Computed values

Formula & Symmetry & System & Theory & Result \\
\hline
CaNi$_5$In & C2/m, no. 12 & Au$_{Ni}$ (6-fold site), 1-in-30 replacement & hybrid DFT (HSE06) & average DOS within approximately ±0.4 eV of the Fermi level 0.329 states/eV per atom; electron spin polarization in an energy window around E$_F$ -1.50 %; net magnetic moment of the simulation cell (spin only) 13.47 μ_B; largest atomic spin magnetic moment 0.976 μ_B \\
Sr$_2$FeAlO$_6$ & P4/mmm, no. 123 & V$_{Sr}$[0], 40 atoms per supercell & DFT (r2SCAN) & average DOS within approximately ±0.4 eV of the Fermi level 0.325 states/eV per atom; electron spin polarization in an energy window around E$_F$ -56.71 %; largest atomic spin magnetic moment 2.845 μ_B \\